DFT results

strontium chromium fluoride (Sr$_{2}$CrF$_{8}$) (space group C2/m, no. 12)
functional: r²SCAN+U
effective DOS N$_{v}$ (T = 300 K): 7.8e+20 cm⁻³
energy offset ΔE to the next same-spin valence band: 0.27 eV
energy distance to the opposite-spin VBM: 0.66 eV

Y2FeB (space group R3m)
functional: r²SCAN+rVV10
electronic DOS at the Fermi energy: 0.59 per eV per atom

GeSi$_{2}$H (space group P$\bar{3}$m1, no. 164)
functional: r²SCAN+rVV10
conduction-band density-of-states effective mass: 2.0 m₀
N$_{c}$ at 300 K: 7.2e+19 cm⁻³
CB1–CB2 separation: 0.18 eV
valence-band hole effective mass: 0.44 m₀
DOS effective mass m*$_{DOS}$ (holes): 1.4 m₀
effective DOS N$_{v}$ (T = 300 K): 4e+19 cm⁻³

CaLa$_{2}$SbN (space group P4/mmm, no. 123)
functional: r²SCAN+rVV10
bulk modulus B$_{0}$: 75 GPa

intermetallic Pd$_{4}$Zn$_{2}$InSn (space group P4/mmm, no. 123)
functional: r²SCAN
main component V$_{zz}$ of the EFG tensor at Pd: 0.52 ×10²¹ V/m²
asymmetry parameter η of the Pd EFG tensor: 0.49
magnitude of e²qQ/h at the Pd site: 8.27 MHz
highest Pd NQR frequency: 2.38 MHz
main component V$_{zz}$ of the EFG tensor at In: -0.50 ×10²¹ V/m²
asymmetry parameter η of the In EFG tensor: 0.00

scandium ruthenium rhodium carbide (ScRu$_{2}$RhC) (space group P4/mmm, no. 123)
functional: r²SCAN
ε$_{2}$^inter(0.5 eV): 23
ε$_{2}$^inter(0.75 eV): 20
ε$_{2}$^inter(1 eV): 17
ε$_{2}$^inter(1.25 eV): 16
ε$_{2}$^inter(1.5 eV): 18
ε$_{2}$^inter(2 eV): 20

protactinium plutonium phosphide (PaPuP$_{2}$) (space group R$\bar{3}$m, no. 166)
functional: r²SCAN
Pa 6d partial density of states at the Fermi level per eV per Pa atom: 0.38
Pa 5f partial density of states at the Fermi level per eV per Pa atom: 1.32
Pu 6d partial density of states at the Fermi level per eV per Pu atom: 0.25
Pu 5f partial density of states at the Fermi level per eV per Pu atom: 0.66
P 3p partial density of states at the Fermi level per eV per P atom: 0.039

Rb2Am3O6 (space group C2/m)
functional: HSE
calculated electronic band gap: 0.11 eV

yttrium platinum phosphide (Y$_{2}$Pt$_{6}$P) (space group R$\bar{3}$m, no. 166)
functional: r²SCAN
remark: metallic, and in good metals electrons carry most of the heat
B/G ratio: 2.85
longitudinal speed of sound: 4.33 km s⁻¹
sound velocity v$_{T}$ (shear mode): 2.12 km s⁻¹
Debye sound velocity v$_{D}$: 2.38 km s⁻¹
θ$_{Debye}$: 273 K
minimum phonon thermal conductivity: 0.71 W m⁻¹ K⁻¹

zinc manganese sulfide (Zn$_{3}$MnS$_{4}$) (space group P3m1, no. 156)
functional: r²SCAN
conduction-band density-of-states effective mass: 4.2 m₀
N$_{c}$ at 300 K: 2.2e+20 cm⁻³
CB1–CB2 separation within the CBM spin channel: 0.00 eV
valence-band hole effective mass: 6.6 m₀
DOS effective mass m*$_{DOS}$ (holes): 7.3 m₀
effective DOS N$_{v}$ (T = 300 K): 4.9e+20 cm⁻³

barium scandium sulfide (BaSc$_{2}$S$_{4}$) (space group Pnma, no. 62)
functional: r²SCAN
formation energy relative to the convex hull: 0.0 meV atom⁻¹
E$_{coh}$: 5.44 eV per atom
D$_{calc}$: 3.69 g/cm³

P2SeO7 (space group Pa-3)
functional: r²SCAN
B/G ratio: 3.10
longitudinal speed of sound: 5.83 km s⁻¹
sound velocity v$_{T}$ (shear mode): 2.77 km s⁻¹
Debye sound velocity v$_{D}$: 3.12 km s⁻¹
θ$_{Debye}$: 389 K
minimum phonon thermal conductivity: 1.1 W m⁻¹ K⁻¹

rubidium cerium niobium oxide (Rb$_{3}$CeNb$_{2}$O$_{8}$) (space group P$\bar{3}$m1, no. 164)
functional: r²SCAN+U
CBM effective mass: 1.70 m₀

intermetallic Fe$_{4}$AgAl$_{5}$ (space group P4/mmm, no. 123)
functional: r²SCAN
volume per atom: 13.0 A^3/atom

PtGeTe$_{4}$ (space group C2/m, no. 12)
functional: r²SCAN+rVV10
bulk modulus B$_{0}$: 55 GPa

yttrium iridium tin silicide (Y$_{2}$Ir$_{5}$SnSi$_{2}$) (space group P4/mbm, no. 127)
functional: r²SCAN
plasma energy: 4.63 eV
Fermi velocity v$_{F}$ (rms): 7.09 ×10⁵ m/s
ρλ: 17.3 ×10⁻¹⁶ Ω m²
minimum unscreened plasma frequency: 2.17 eV
largest principal plasma frequency: 7.41 eV
product of resistivity and electron mean free path along the most favourable axis: 7.04 ×10⁻¹⁶ Ω m²